Calculated properties

Calculations on In3GaS4 (Pm) (temperature: 300) with r2SCAN+rVV10 yield a lattice thermal conductivity in its best direction at 300 K by the Boltzmann equation in r2SCAN of 7.28 W/(m K), a mean lattice thermal conductivity with one isotope of each element at 300 K by the Boltzmann equation in r2SCAN of 5.39 W/(m K), a share of the heat-carrying phonons' scattering that is by four-phonon collisions at 300 K by the Boltzmann equation in r2SCAN of 6.0 %, a free path beyond which half of the heat is carried at 300 K by the Boltzmann equation in r2SCAN of 88.1 nm, a lattice thermal conductivity along a at 300 K by the Boltzmann equation in r2SCAN of 3.08 W/(m K) and a lattice thermal conductivity along b at 300 K by the Boltzmann equation in r2SCAN of 7.28 W/(m K).
Calculations on BeGeP2 (Pna2_1) with r2SCAN yield a lattice thermal conductivity in its best direction at 300 K by the Boltzmann equation in r2SCAN of 52.72 W/(m K) and a rise in the lattice thermal conductivity in r2SCAN at 300 K with one isotope of each element of 19.0 %.
Calculations on Zr7I6Br8 (R3) (temperature: 300) with r2SCAN+rVV10 yield a lattice thermal conductivity in its best direction at 300 K by the Boltzmann equation in r2SCAN of 10.31 W/(m K), a mean lattice thermal conductivity with one isotope of each element at 300 K by the Boltzmann equation in r2SCAN of 7.29 W/(m K), a share of the heat-carrying phonons' scattering that is by four-phonon collisions at 300 K by the Boltzmann equation in r2SCAN of 3.2 %, a free path beyond which half of the heat is carried at 300 K by the Boltzmann equation in r2SCAN of 94.8 nm, a lattice thermal conductivity along a at 300 K by the Boltzmann equation in r2SCAN of 10.31 W/(m K) and a lattice thermal conductivity along b at 300 K by the Boltzmann equation in r2SCAN of 10.31 W/(m K).